{"compound": "a single N adatom on bare ZrN(100)", "method": "r²SCAN+rVV10", "remark": "the program warned about an electronic state", "distance to the nearest Zr atom (at its lowest site) [Å]": 2.00, "height above the clean surface's outermost atom (at its lowest site) [Å]": 1.57, "Bader charge (at its lowest site) [e]": -1.42, "magnitude of its Hirshfeld spin moment (at its lowest site) [μB]": 0.00}
{"compound": "Cu_1 on Zr(0001)", "method": "PBEsol", "distance to the nearest Zr atom (at its lowest site) [Å]": 2.66, "height above the clean surface's outermost atom (at its lowest site) [Å]": 1.86, "magnitude of its Hirshfeld spin moment (at its lowest site) [μB]": 0.00, "energy in the hcp hollow less that in the fcc hollow [eV]": 0.034}